First-principles data

transition-state theory with Eckart tunneling on ωB97M-V//ωB97X-D3(BJ) predicts that the gas-phase reaction HfCpCl3 + Si(OOH)(OSiH3)3 → Hf(OOSi(OSiH3)3)Cl3 + CpH (second reactant: a molecular model of a hydroperoxide; surface modeled: silica) (remark: not checked against measurements; another of the model's groups binds in the highest saddle, which may lie too low; part of the path wasn't followed, so the barrier may be higher) has a log10 of the reaction probability per collision (100 °C, high-pressure limit) of -14.9, a log10 of the reaction probability per collision (200 °C, high-pressure limit) of -13.6, a log10 of the reaction probability per collision (300 °C, high-pressure limit) of -12.7 and a log10 of the reaction probability per collision (400 °C, high-pressure limit) of -12.1.
dielectric-dependent range-separated hybrid r2SCAN predicts that Se_i (within the layer) in free-standing single-layer GaSe (remark: such values missed their lab check) has a transition level above valence band (0/-1) of 3.30 eV, a transition level below conduction band (0/-1) of 0.43 eV, a transition level relative to the vacuum level (0/-1) of -3.49 eV, a transition level above valence band (-1/-2) of 3.48 eV, a transition level below conduction band (-1/-2) of 0.26 eV and a transition level relative to the vacuum level (-1/-2) of -3.31 eV.
r2SCAN-D4/SMD//B3LYP-D4 with no outer waters predicts that the aqueous equilibrium [Ag(CN)3]²⁻ + CN⁻ ⇌ [Ag(CN)4]³⁻ (ligand, in any protonation state: cyanide) (remark: the same calculation in ωB97M-V/SMD missed its lab check; the method's mean absolute error on like measurements is 8.8 log units) has a log10 of the binding constant at 25 °C of -1.4.
HSE06-D3(BJ)//r2SCAN+rVV10 gives the reaction Ga(C2H5)3(g) → Ga(C2H5)2* + C2H5* (dissociative adsorption; Ga(C2H5)2 goes to the N rest atom and C2H5 to the Al adatom) at an adatom and the nearest rest atom (bare Al and bare N) on AlN(0001̄)-(2×2)-Al_ad, clean surface (1.00 nm² surface cell) (remark: r2SCAN+rVV10 missed its lab check on barriers) an activation barrier (from the adsorbed state) of 0.05 eV, a transition-state energy (relative to the separated reactants) of -3.33 eV and a reverse barrier of 1.03 eV.
r²SCAN predicts that Si3N4 [P63/m] (β-Si3N4-type structure, in shear on (01-10) along [0001], other stresses relaxed) has a volume change (at 21% shear strain) of -1.5 %, a volume change (at 23.1% shear strain) of -1.8 %, a volume change (at 23.8% shear strain) of -1.9 %, a volume change (at 24.5% shear strain) of -2.1 % and a volume change (at 24.9% shear strain) of -2.2 %.
harmonic transition-state theory on RPBE//rev-vdW-DF2 predicts that the dissociation of adsorbed CH₃CHCH₂N(CH₃)CH₃ into adsorbed CH₃CHCHN(CH₃)CH₃ and H on the Ni/Si-terminated NiSi(111) surface (remark: the barrier may be too low, as DFT didn't follow the whole path) has a log10 of the forward rate constant in s⁻¹ (200 °C) of 4.9, a log10 of the forward rate constant in s⁻¹ (300 °C) of 6.6, a log10 of the forward rate constant in s⁻¹ (400 °C) of 7.9 and a log10 of the backward rate constant in s⁻¹ (300 °C, per site at unit coverages) of 6.9.
HSE06 on r2SCAN geometries gives an In atom (bonded to 6 O; 2.57 Å from the defect) at an O vacancy holding one H (charge -1; as H on metal; the missing O was bonded to 2 In and 1 Ga; nearest metals Zn at 1.7 Å, In at 2.0 Å, In at 2.5 Å, Zn at 3.0 Å and Ga at 3.5 Å) in non-crystalline InGaZnO₄ formed by cooling at 270 kelvin per picosecond (remark: such values missed their lab check, which had only other elements; a learned potential made the glass; it may ionize in a larger cell; metals trap two of the electrons, and in HSE06 such forms are almost never as stable as charge +1; the sign means little, as η is near 1) a quadrupole coupling C_Q of ¹¹⁵In of -324 MHz.
RPBE//PBE0-D3(BJ) predicts that the gas-phase reaction BCl3 → BCl2 + Cl (remark: not checked against measurements) has a reaction enthalpy at 298 K of 459.8 kJ/mol.